Computed values

## h-BN (P63/mmc), B on N's site next to interstitial H, at the measured lattice, charge 0, spin 1/2, about Cs symmetry, nucleus: B with 2 N at 1.43 to 1.44 Å and 1 B at 1.59 Å, 1.59 Å from the atom with the most spin, mean of 2 alike
PBEsol on HSE06 geometries results
a_iso(¹¹B): -10.8 MHz
b(¹¹B) (A∥ = a + 2b): 3.25 MHz
boron-11 quadrupole coupling constant (QCC): 4.23 MHz
net unpaired spin inside the atomic Voronoi polyhedron: 0.031 electrons